| crystal | symmetry | system | theory | remark | result | experimental value |
|---|---|---|---|---|---|---|
| Li2MnV3O10 | Pm | - | PBE+U | - | atomic volume 13 Å³/atom | - |
| cubic GaP | - | - | GLLB-SC | - | directionally averaged hole effective mass (harmonic mean) 0.240 m₀ | hole mass = 0.6 m_e (cubic) |
| WZr7N8 | P-3m1 | - | PBE | - | density of states within about 0.4 eV of the Fermi energy 0.448 states/eV per atom | - |
| Au2CuClBr2 | P3m1 | - | LDA | doubtful: it includes the strain energy of another functional's geometry | formation energy 0.0 eV atom⁻¹ | - |
| Fe2Rh3In | P-3m1 | +0.5% biaxial strain in the (11-20) plane | PET-OMat-S (machine-learned potential) | - | elastic strain energy 0.612 meV/atom; average in-plane normal stress (+ tensile, − compressive) 1.310 GPa | - |
| Ta3Ga2 | P4/mbm | +2% biaxial strain in the (110) plane | r2SCAN | - | density of states within about 0.2 eV of the Fermi energy 0.324 states/eV per atom; elastic strain energy 13.99 meV/atom; average in-plane normal stress (+ tensile, − compressive) 6.650 GPa | - |
| MoGeSi | P4/mmm | - | WC | - | density of states within about 0.2 eV of the Fermi energy 0.149 states/eV per atom | - |
| Al3Ga2P3Sb2 | R3m | - | PBE | - | ρ_calc 3.803 g/cc; average nearest-neighbour interatomic distance 2.445 Å; cell length a 4.088 Å; c-axis length 50.39 Å; average distance from the P site to its 4 nearest neighbors 2.446 Å | - |